First-principles data

When La2Pt4In3Sn [P-4m2] is calculated with r²SCAN, the average volume of lanthanum atoms by Bader partitioning is 23.3 Å³, the average volume of platinum atoms by Bader partitioning is 26.4 Å³, the average volume of indium atoms by Bader partitioning is 18.6 Å³ and the average volume of tin atoms by Bader partitioning is 21.1 Å³. We ran r²SCAN on the Sr-Rh-Cu compound SrRhCu [Imma] and found that its lightness (L*) is 80, its CIELAB a* is -3, its b* (CIELAB color) is 5 and its C* (CIELAB color) is 5. We ran HSE06 on barium gallium tin oxide (Ba₃Ga₂SnO₈) [P3̄m1] and found that its computed E_g (direct) is 4.03 eV, its computed band gap in the presence of spin-orbit coupling is 3.94 eV and its computed direct band gap with SOC is 4.00 eV. When copper manganese indium sulfide (Cu₂MnInS₄) [I4̄2m] is calculated with r²SCAN, the ratio of absorption cross-section to particle volume for a small sphere suspended in water at wavelengths of 400 to 700 nm is 4.1 μm²/μm³ and the ratio of absorption cross-section to particle volume for a small sphere suspended in water at wavelengths of 700 to 1350 nm is 14 μm²/μm³.